We ran harmonic transition-state theory on RPBE//rev-vdW-DF2 on the reaction Sc(N(CH3)2)3* → Sc(N(CH3)2)2* + N(CH3)2* on Al/Sc-terminated Al3Sc(111) precovered with 5.4 C2H5 per nm² (cell cross-section 2.03 nm^2) (remark: the layer rearranges into a higher form than its reference, and a lower one may exist; may be too fast, as any rise to the separated fragments isn't counted) and found that its log10 of the probability of reaction per impinging gas molecule at 300 °C, provided the layer does not block it is -36.0.
We ran harmonic transition-state theory on RPBE//rev-vdW-DF2 on the reaction H2O* → OH* + H* on Ir(211) precovered with 1.8 CH2CHCH2 per nm² (1.09 nm² cell) (remark: any barrier to entering the layer is left out) and found that its log10 of the probability of reaction per impinging gas molecule at 300 °C, provided the layer does not block it is -5.6.
We ran harmonic transition-state theory on optB88-vdW//rev-vdW-DF2 on the elementary step HCOOH* → CHOH* + O* on I-covered Mo(321) with 5.4 preadsorbed I atoms per nm² (cell cross-section 1.11 nm^2) (remark: the same calculation in rev-vdW-DF2 missed its lab check on clean surfaces' barriers; the layer rearranges into a higher form than its reference, and a lower one may exist; any barrier to entering the layer is left out) and found that its log10 of the probability of reaction per impinging gas molecule at 300 °C, provided the layer does not block it is -2.0.
When the reaction AlH3(N(CH3)3)* → AlH3* + N(CH3)3* on Al-terminated Al3Ta(110) precovered with 15.1 F per nm² (cell cross-section 1.4 nm^2) is calculated with harmonic transition-state theory on r2SCAN+rVV10//rev-vdW-DF2 (remark: the same calculation in rev-vdW-DF2 missed its lab check on clean surfaces' barriers; the layer has a lower arrangement that the search missed; the surface itself rearranges; counts from the reactant's rearranged layer; the top may be too high, as its layer is in a higher form than the reactant's; the search may have missed a lower arrangement of the layer; may include a further rebuilding of the surface; any barrier to entering the layer is left out; only an estimate, as no saddle converged; may be too fast, as any rise to the separated fragments isn't counted), the log10 of the probability of reaction per impinging gas molecule at 300 °C, provided the layer does not block it is 0.0.
When Si₃H₈* dissociation to SiH₃SiH₂SiH₂* + H* on the (111) face of Si-terminated NiSi₂ carrying 5.2 CH₂CHCH₂ per nm² (cell cross-section 1.15 nm^2) is calculated with harmonic transition-state theory on r2SCAN+rVV10//rev-vdW-DF2 (remark: the same calculation in rev-vdW-DF2 missed its lab check on clean surfaces' barriers; the layer has a lower arrangement that the search missed; the surface itself rearranges; the search may have missed a lower arrangement of the layer; the barrier may be too low, as DFT didn't follow the whole path), the log10 of the probability of reaction per impinging gas molecule at 300 °C, provided the layer does not block it is -16.7.
We ran harmonic transition-state theory on r2SCAN+rVV10//rev-vdW-DF2 on the surface reaction (CH₃)₃CNH₂* → CH₃C(CH₂)(CH₃)NH₂* + H* over Ru(0001) at a chd coverage of 1.9 per nm² (1.59 nm² cell, chd: 1,3-cyclohexadiene) (remark: the same calculation in rev-vdW-DF2 missed its lab check on clean surfaces' barriers; any barrier to entering the layer is left out; may be too fast, as any rise to the separated fragments isn't counted) and found that its log10 of the probability of reaction per impinging gas molecule at 300 °C, provided the layer does not block it is -0.1.
When dissociation of adsorbed HCOOH into adsorbed HCO and OH on Rh(211) with 1.7 cyclopentadienyl (Cp) per nm² already adsorbed (cell cross-section 1.78 nm^2) is calculated with harmonic transition-state theory on rev-vdW-DF2 (remark: this method missed its lab check on clean surfaces' barriers; the search may have missed a lower arrangement of the layer; any barrier to entering the layer is left out), the log10 of the probability of reaction per impinging gas molecule at 300 °C, provided the layer does not block it is -1.3.
We ran harmonic transition-state theory on optB88-vdW//rev-vdW-DF2 on the elementary step SiH₂Cl₂* → SiHCl₂* + H* on the Si termination of NbSi₂(101̄2) at 16.3 nm⁻² F precoverage (cell cross-section 1.53 nm^2) (remark: the same calculation in rev-vdW-DF2 missed its lab check on clean surfaces' barriers; the layer has a lower arrangement that the search missed; the surface itself rearranges; counts from the reactant's rearranged layer; may include a further rebuilding of the surface; no saddle, and the path may rise further) and found that its log10 of the probability of reaction per impinging gas molecule at 300 °C, provided the layer does not block it is -10.8.
We ran harmonic transition-state theory on r2SCAN+rVV10//rev-vdW-DF2 on the reaction Ni(CH2CHCH2)(Cp)* → Ni(CH2CHCH2)* + (Cp)* on Al/Ni-terminated NiAl(110) precovered with 12.8 Al per nm² (0.94 nm² cell) (remark: the same calculation in rev-vdW-DF2 missed its lab check on clean surfaces' barriers; the barrier may be far too high, as the path may not begin at the reactant's lowest pose; the saddle has no imaginary mode on a rigid slab; DFT didn't follow the whole path) and found that its reactive sticking coefficient at 300 °C (log10) is 0.0.
We ran harmonic transition-state theory on RPBE//rev-vdW-DF2 on the reaction Al(N(CH3)2)3* → Al(N(CH3)2)2* + N(CH3)2* on Al-terminated θ-CuAl2(001) precovered with 15.9 Al per nm² (cell cross-section 1.83 nm^2) (remark: the surface itself rearranges; may be too fast, as any rise to the separated fragments isn't counted) and found that its reactive sticking coefficient at 300 °C (log10) is -1.0.
We ran harmonic transition-state theory on r2SCAN+rVV10//rev-vdW-DF2 on the reaction SiI₃OC(CH₃)(CHC(CH₃)(O))* → acac* + SiI₃* on Ni/Si-terminated NiSi(010) (axes b < a < c) (acac: acetylacetonate) (remark: the same calculation in rev-vdW-DF2 missed its lab check on barriers; it probably has a faster way to split; only an estimate, as no saddle converged) and found that its reactive sticking coefficient at 300 °C (log10) is 0.0.
We ran harmonic transition-state theory on rev-vdW-DF2 on AlI(ads) → Al(ads) + I(ads) on RhAl(110) (Al/Rh termination) with 8.9 O nm⁻² preadsorbed (cell cross-section 1.01 nm^2) (remark: this method missed its lab check on clean surfaces' barriers; the surface itself rearranges; may include a further rebuilding of the surface; any barrier to entering the layer is left out) and found that its log10 of the probability of reaction per impinging gas molecule at 300 °C, provided the layer does not block it is 0.0.